Calculated properties

When Ag on Zn's site next to a vacancy of Zn in wurtzite ZnO (space group P63mc) (charge -2, spin 1/2, about Cs symmetry, nucleus: O with 4 Zn at 1.95 to 1.98 Å, 4.75 Å from the atom with the most spin, mean of 2 alike) is calculated with DD-PBE0 on HSE06 geometries (remark: rough, as it's sensitive to the k-mesh), the isotropic ¹⁷O hyperfine coupling a is -2.38 MHz and the axial ¹⁷O hyperfine coupling b (A∥ = a + 2b) is -1.47 MHz.

We ran HSE06 hybrid DFT on Hf on Si's site next to a vacancy of N in β-Si3N4 (space group P63/m) (charge 0, spin 1/2, on the N site with 3 Si at a mean 1.73 Å, about Cs symmetry, nucleus: N with 2 Si at 1.71 Å and 1 Hf at 2.07 Å, 2.07 Å from the atom with the most spin) (remark: the sign means little, as η is near 1) and found that its quadrupole coupling eQVzz/h of ¹⁴N is -1.57 MHz and its field-gradient asymmetry η is 0.96.

When an In atom (bonded to 4 O; 3.77 Å from the defect) at an O vacancy with one H 2.2 Å away (charge -1; as H on metal; the missing O was bonded to 1 In and 3 Zn; the metals nearest to the vacant site are Zn at 1.5 Å, In at 1.9 Å, Zn at 2.4 Å, Zn at 2.5 Å and Zn at 3.7 Å) in amorphous In-Ga-Zn-O (In:Ga:Zn = 2:1:2) is calculated with r2SCAN meta-GGA (remark: such values missed their lab check, which had only other elements; a learned potential made the glass; metals trap two of the electrons, and in HSE06 such forms are almost never as stable as charge +1), the quadrupole coupling C_Q of ¹¹⁵In is -244 MHz and the field-gradient asymmetry η is 0.54.

We ran LAK with a full core hole on r2SCAN geometries on an O atom (neighbours Ga at 1.84 Å (which has 4 O), Ga at 2.06 Å (5 O), In at 2.08 Å (4 O)) in amorphous In-Ga-Zn oxide (In:Ga:Zn = 2:3:1) (defect-free, quenched sample 7, 1 eV broadening, energy scale calibrated to ZnO's measured peak) (remark: such values missed their lab check; a learned potential made the glass) and found that its onset of the O K-edge absorption (where the cross-section reaches 0.25 Mb) is 531.81 eV, its centroid of the O K-edge absorption (over 528 to 548 eV) is 538.69 eV, its peak energy of the O K-edge absorption (1st of 3 peaks) is 533.6 eV, its peak energy of the O K-edge absorption (2nd of 3 peaks) is 537.1 eV and its peak energy of the O K-edge absorption (3rd of 3 peaks) is 546.5 eV.

When a nearest-neighbor Zr_Sc–N_O pair in cubic scandium(III) oxide (in its lowest form at each charge) is calculated with DD-r2SCAN (remark: not checked against measurements), the lowest principal value of the elastic dipole (positive if it expands the crystal) (charge 0) is 3.3 eV, the middle principal value of the elastic dipole (positive if it expands the crystal) (charge 0) is 4.2 eV and the highest principal value of the elastic dipole (positive if it expands the crystal) (charge 0) is 5.6 eV.

We ran DLPNO-CCSD(T)/CBS//B3LYP-D4 plus ωB97M-V/SMD solvation on the H2O + SiF3(CH2OH) reaction yielding CH3OH + SiF3(OH) in water (undissociated molecules at 1 mol/L in pure water, no explicit solvent) (remark: checked against only a few measurements) and found that its Gibbs energy of reaction at 25 °C is -114.0 kJ/mol.

We ran PBEsol ΔSCF on r2SCAN+rVV10 geometries on a C atom (bonded to 3 F and C; C-F 1.34 Å, C-C 1.53 Å) of intact adsorbed hexafluoroacetylacetone (enol) on clean (111) surface of platinum (coverage 0.94 per nm²) (remark: not checked against measurements) and found that its core-level C 1s binding-energy shift (relative to C bonded to 3 F and C in gaseous Hhfac, 1.34, 1.34, 1.34 and 1.52 Å from its heavy neighbours, after adding the adsorbate-free surface's work function) is -1.90 eV.

We ran r2SCAN on HSE06 geometries on a nearest-neighbor H_i–N_O pair in A-lanthanum(III) oxide (charge +1, spin 1/2, on the O site with 6 La at a mean 2.73 Å, about C1 symmetry, nucleus: La with 6 O at 2.31 to 2.79 Å and 1 N at 2.80 Å, 2.8 Å from the atom with the most spin) (remark: this charge is never the stable one) and found that its net spin on the atom (in its Voronoi cell) is 0.006 electrons.

When gaseous SeCl(NEt2) (name: chloro(diethylamido)selenium) is calculated with G0W0@ωB97X-D3(BJ)//ωB97X-D3(BJ), the binding energy of occupied level 13 (counted from the highest, with levels of like energy grouped) is 16.4 eV, the binding energy of occupied level 14 (counted from the highest, with levels of like energy grouped) is 16.6 eV and the binding energy of occupied level 15 (counted from the highest, with levels of like energy grouped) is 18.9 eV.

When the etch reaction MgF2(s) + 2 HI(g) → MgI2(g) + 2 HF(g) of bulk MgF2 (space group P42/mnm) is calculated with HSE06-D3(BJ)//r2SCAN+rVV10 (remark: only r2SCAN+rVV10 has a lab check's verdict), the overall reaction energy per atom removed is 3.47 eV.

When an O atom (bonded to 2 Ga and 1 Zn at 1.83 to 2.04 Å) in amorphous Ga-Zn mixed oxide with a molar Ga-to-Zn ratio of 1:2 (defect-free, quenched sample 4) is calculated with LAK on r2SCAN geometries (remark: such values missed their lab check; a learned potential made the glass; the sign means little, as η is near 1), the quadrupole coupling C_Q of ¹⁷O is -4.19 MHz.

When Y-doped polar orthorhombic HfO2 (Pca2₁) with Y on 6.25% of cation sites and charge-compensating vacancies on 1.56% of O sites (clamped to the polar phase's (111) plane at -1% biaxial strain, in its own lowest orientation, one quasi-random Hf30Y2O63 cell) is calculated with r2SCAN+rVV10 (remark: not checked against measurements), the shortest edge of the pseudocubic cell is 5.028 Å, the middle edge of the pseudocubic cell is 5.055 Å and the longest edge of the pseudocubic cell is 5.218 Å.